Calculated properties

* Mg8Pd2Ga (#8): r²SCAN unscreened intraband plasma energy 5.16 eV, minimum principal-axis bare plasma energy ħω_p,min 4.36 eV, energy of the lowest-lying plasmon 11.90 eV, plasmonic quality factor −ε_1/ε_2 at 633 nm 0.87, solar absorptance at zero transmittance 24 %, visible light transmittance of a 10 nm film 21 %
* RbGa7 (#166): r²SCAN unscreened intraband plasma energy 2.45 eV, minimum principal-axis bare plasma energy ħω_p,min 0.78 eV, energy of the lowest-lying plasmon 11.93 eV, solar absorptance at zero transmittance 42 %, visible light transmittance of a 10 nm film 12 %, width of the photon-energy range with hyperbolic dispersion 0.00 eV